DD-PBE0 on HSE06 geometries gives a silicon–lithium defect pair (Si_Ga–Li_Ga) in β-Ga2O3 (charge +1, spin 1, on the Ga site with 4 O at a mean 1.84 Å and the Ga site with 4 O at a mean 1.84 Å, about C1 symmetry, nucleus: Li with 4 O at 1.84 to 1.97 Å, part of the defect, 1.97 Å from the atom with the most spin) an isotropic ⁷Li hyperfine coupling a of -2.89 MHz, an axial ⁷Li hyperfine coupling b (A∥ = a + 2b) of -1.54 MHz, a quadrupole coupling eQVzz/h of ⁷Li of -0.14 MHz and a net spin on the atom (in its Voronoi cell) of -0.004 electrons.

r²SCAN gives an SnS-type monolayer of SiS (relaxed from a polar start) (remark: not checked against measurements; the polarization's branch is taken from another method; another form is lower than the polar one) an in-plane 2D polarization of 648 pC/m and an effective charge of a metal atom over its polar displacement of 3.7 e.

r²SCAN predicts that hafnium-doped InAs (F-43m) with a dopant concentration of 5.6×10²⁰ atoms/cm³ (3.12% of the indium replaced) (neutral dopants in a periodic supercell, lattice constants fixed at the undoped r2SCAN+rVV10 values, without SOC) (remark: not checked against measurements; dopant states pin the Fermi level, so the carrier count is an estimate) has a shift of the valence band edge on doping (aligned at the host's cores) of -0.122 eV, a spectral weight kept by the valence band edge of 91 %, a share of the valence band edge on Hf of 2.7 %, a spin splitting of the valence band edge (minority minus majority) of 0.004 eV, a shift of the conduction band edge on doping (aligned at the host's cores) of 0.060 eV and a spectral weight kept by the conduction band edge of 97 %.

ωB97X-D3(BJ) predicts that the gas-phase oxidative addition MoHCp(CO)2 + SiH2Cl2 → MoH2(SiHCl2)Cp(CO)2 has a Hirshfeld charge on the Mo in the first reactant of 0.36 e, a Si-H distance (reacting bond in the second reactant) of 1.47 Å, a Si-H Mayer bond order (reacting bond in the second reactant) of 0.94 and a Hirshfeld charge on the Si in the second reactant of 0.35 e.

r2SCAN on HSE06 geometries predicts that a gallium–carbon defect pair (Ga_In–C_O) in bixbyite In2O3 (space group #206) (charge +3, spin 1/2, on the In site with 6 O at a mean 2.19 Å, about C1 symmetry, nucleus: O with 4 In at 2.13 to 2.34 Å, 2.13 Å from the atom with the most spin) (remark: probably depends on the cell's size; in a test radical the isotropic part was over 25% off the all-electron value) has an isotropic ¹⁷O hyperfine coupling a of -63.4 MHz and an axial ¹⁷O hyperfine coupling b (A∥ = a + 2b) of -3.09 MHz.

r2SCAN+rVV10 gives the ligand transfer F* + HI → I* + HF, which hands I to a top Li atom (originally bonded to 5 F) on (100) LiF surface (cell area 1.18 nm²) a zero-point correction to the adsorption energy before reaction of 0.03 eV.

r2SCAN on r2SCAN+rVV10 geometries predicts that a Si atom (in Cl5Si2; bonded to 3 Cl and Si) of reacted Si2Cl6 (split into Cl5Si2 (on As) and Cl (on Ga)) on bare In0.5Ga0.5As (110) substrate (coverage = 0.69/nm2) (remark: the alloy is an ordered stand-in; other products may be lower) has a Bader charge of Si (ground state) of 2.05 e, a Bader charge of Si (with the core hole, counting its charge) of 1.36 e and an adsorbate's gain of Bader electrons with the core hole (which overstates the charge transfer) of 0.41.

PBEsol on HSE06 geometries predicts that Ag on Zn's site next to Mg on Zn's site in wurtzite ZnO (space group P63mc) (charge +1, spin 1, about C1 symmetry, nucleus: Zn with 4 O at 1.95 to 2.02 Å, 3.41 Å from the atom with the most spin) (remark: the isotropic part lacks core polarization) has an isotropic ⁶⁷Zn hyperfine coupling a of -3.94 MHz and an axial ⁶⁷Zn hyperfine coupling b (A∥ = a + 2b) of -0.70 MHz.

HSE gives an iron-on-titanium substitution (Fe_Ti) in anatase TiO2 (space group #141) (μ_tot(q = -1) = 5 μB, μ_tot(q = -2) = 4 μB) (remark: such barriers missed their lab check, and real ones can be far lower) a classical capture barrier from the configuration-coordinate curves (electron capture at charge -1) of 0.14 eV.

r2SCAN+rVV10 gives a vacuum-separated Hf0.5Zr0.5O2 (111) slab containing 5 cation planes and constructed from the nonpolar orthorhombic structure (space group Pbcn) (2 O replaced (2 F for each) per 48 Å² surface cell per side, layer-by-layer Hf/Zr ordering, indices of the 4.9 × 5.7 × 5.2 Å bulk cell) (remark: not checked against measurements; the k-mesh can miss a band edge) an electron affinity (from the bulk band edge, face with the higher vacuum level) of 3.98 eV and an electron affinity (from the bulk band edge, face with the lower vacuum level) of 3.91 eV.

r2SCAN ΔSCF on r2SCAN+rVV10 geometries predicts that an O atom (in C3H9O4Si; bonded to O and Si; accepting an H bond from O) of the adsorbed product of the step O-SiHMe(OEt)* + O3 → O-SiMe(OEt)(OOOH)* (earlier: SiHMe(OEt)2 binds at O-H and loses OEt as EtOH) on α-cristobalite SiO2(101) with 4.9 single silanols per nm² (coverage 0.61 per nm²) (remark: not checked against measurements; the product may have lower forms; less sure, as electrons probably drifted into a level that the hole pulls down) has a core-level O 1s binding-energy shift (relative to O bonded to O in gaseous O3) of -2.97 eV and a final-state (screening) part of the O 1s shift (relative to O bonded to O in gaseous O3) of -1.79 eV.

RPBE on rescaled r2SCAN geometries gives the defect pair of copper and off-center oxygen, each replacing one nickel atom, in NiAl intermetallic (space group #221) (CsCl-type structure, 108-site supercell, pair separation 5.71 Å, lattice-site separation 4.96 Å, no shared host neighbors, O coordinated by 4 Al and 1 Ni) (remark: not checked against measurements; may include binding to the vacancy beside O) a binding energy (positive if they attract) of 0.007 eV.

r2SCAN+rVV10 predicts that a single Mn adatom at a densely packed step edge of Pt(100) has a distance to the nearest Pt atom (at the step's foot) of 2.58 Å, a Bader charge (at the step's foot) of 1.00 e and a magnitude of its Hirshfeld spin moment (at the step's foot) of 4.47 μB.

harmonic transition-state theory on rev-vdW-DF2 gives the reaction Al(CH3)2BrCl* → Al(CH3)BrCl* + CH3* on Al-terminated D023-ZrAl3(110) (remark: this method missed its lab check on barriers) a log10 of the forward rate constant in s⁻¹ (200 °C) of 0.4, a log10 of the forward rate constant in s⁻¹ (300 °C) of 2.4, a log10 of the forward rate constant in s⁻¹ (400 °C) of 3.8 and a log10 of the backward rate constant in s⁻¹ (300 °C, per site at unit coverages) of -2.1.

HSE gives a hydrogen–titanium defect pair (H_i–Ti_Si) in 4H-SiC (most stable configuration of each charge state) (remark: not checked against measurements) a transition level above valence band (+1/-1) of 1.83 eV, a pressure coefficient of the transition level's height above the valence band (+1/-1) of -4 meV/GPa and a pressure coefficient of the transition level's depth below the conduction band (+1/-1) of 7 meV/GPa.

ωB97X-D3(BJ) predicts that gaseous SeMe(NiPr2)⁻ (doublet, in loosely held pieces, anion of: (diisopropylamido)(methyl)selenium) has a shortest Se-C distance of 1.967 Å and a Se-N distance of 4.503 Å.

harmonic transition-state theory on RPBE//rev-vdW-DF2 predicts that the reaction Ir(EtCp)(CO)2* + O* → Ir(CO)2* + cyclo[C(CH2CH3)(O)CHCHCHCH]* on Ir(111) precovered with 7.4 O per nm² (A = 1.61 nm²) (remark: the barrier may be too low, as DFT didn't follow the whole path; DFT didn't follow the whole path; may be too fast, as any rise to the separated fragments isn't counted) has a log10 of the forward rate constant in s⁻¹ (200 °C, per site at unit coverages) of -5.8, a log10 of the forward rate constant in s⁻¹ (300 °C, per site at unit coverages) of -2.4 and a log10 of the forward rate constant in s⁻¹ (400 °C, per site at unit coverages) of -0.1.

r²SCAN predicts that an O atom (bonded to 1 In and 3 Zn; 2.95 Å from the defect) at an O vacancy holding one H (charge -1; as H on metal; the missing O was bonded to 1 In, 1 Ga and 2 Zn; nearest metals Ga at 1.5 Å, Zn at 1.9 Å, In at 2.0 Å, Zn at 2.7 Å and Zn at 2.8 Å) in amorphous oxide with a metal composition of In:Ga:Zn = 5:1:6 (remark: not checked against measurements; a learned potential made the glass; it may ionize in a larger cell; metals trap two of the electrons, and in HSE06 such forms are almost never as stable as charge +1; without the cell's charged background, about 0.2 eV higher per unit of positive charge; with the core hole its sign may differ) has an initial-state O 1s binding-energy shift (relative to its element's mean in the defect-free film) of -0.02 eV and an initial-state O 1s binding-energy shift (relative to the same atom without the defect) of -0.01 eV.

r2SCAN+rVV10 predicts that polar o-Hf0.5Zr0.5O2 co-doped with cation-site Y (3.12%) and anion-site F (1.56%) (0 GPa, one Zr16Hf15YO63F quasirandom supercell, spatially uniform +P to −P switching, cross-plane oxygen motion through Pbcm) has a mean travel of the anions relative to the cations of 0.699 Å and an effective charge of an anion over its travel of -2.00 e.

transition-state theory on HSE06-D3(BJ)//r2SCAN+rVV10 predicts that the reaction GeH3* → GeH2* + H* (decomposition of an adsorbed fragment; the group's H moves to a surface Ge atom that is three or more bonds from its site) at the two atoms of one dimer (Ge-GeH3 and Ge-H) on otherwise clean Ge(001)-2x1 strained in plane by −1.5% (surface supercell of 2.48 nm²) (remark: r2SCAN+rVV10 missed its lab check on barriers; a lower path may exist) has a log10 of the rate constant of crossing the barrier in s⁻¹ (300 °C) of 1.4, a log10 of the rate constant of crossing the barrier in s⁻¹ (400 °C) of 3.0 and a log10 of the rate constant of crossing the barrier in s⁻¹ (500 °C) of 4.3.

HSE predicts that the zirconium self-interstitial (Zr_i) in monoclinic ZrO2 (μ_tot(q = +2) = 0 μB, μ_tot(q = +1) = 1 μB) has a transition level above valence band (+2/+1) of 4.02 eV and a transition level below conduction band (+2/+1) of 1.27 eV.

TASK on r2SCAN geometries gives tin-doped InSb (F-43m) with a dopant concentration of 2.3×10²⁰ atoms/cm³ (1.56% of the indium replaced) (neutral dopants in a periodic supercell, lattice constants fixed at the undoped r2SCAN+rVV10 values, without SOC) (remark: not checked against measurements; the sampled k-points may miss some valleys) a Fermi level above the conduction band edge of 0.924 eV.

RPBE on r2SCAN geometries gives Be dissolved in NiSi (nickel silicide) (space group #62) (chemical potentials bounded by the elemental phases or spontaneous vacancy formation, competing compounds not considered) (remark: not checked against measurements) an equilibrium activation energy of diffusion as an interstitial, from its most stable site (Ni-rich) of 3.06 eV and an equilibrium activation energy of diffusion as an interstitial, from its most stable site (Si-rich) of 2.13 eV.

r2SCAN+rVV10 predicts that an O atom (bonded to H and C; donating an H bond to O) of intact adsorbed acetylacetone (enol) on surface-hydroxylated m-HfO2(001) (7.6 OH_br/nm²) (coverage = 0.95/nm2) (remark: at best metastable, as a reacted form is lower) has a bond length O-H of 1.05 Å, a bond length O-C of 1.29 Å, a hydrogen-bond length from H to its acceptor (donated to O) of 1.44 Å and a height above the adsorbate-free surface's top heavy atom of 2.1 Å.